Simulation summary

* monoclinic SnSSe in Cm, no. 8, 2D sheet, 2 monolayers: r2SCAN+D3(BJ) (remark: doubtful) ionization potential (IP) 6.37 eV